First-principles data

Crystal	Case	Functional	Remark	Stable charge state at the VBM of In0.5Ga0.5As [e]	Most stable defect charge when the Fermi energy is at the bottom of the In0.5Ga0.5As conduction band [e]
a Ga vacancy near the interface of Al2O3 on As-terminated In0.5Ga0.5As(001)	8.4 Å into the In0.5Ga0.5As from interface 2, the lower As-terminated (001) face of In0.5Ga0.5As against Al2O3, at a site bonded to 4 As	HISS	one site in one model; shallow levels aren't counted; the defect moves or rebonds away from this site	1	-3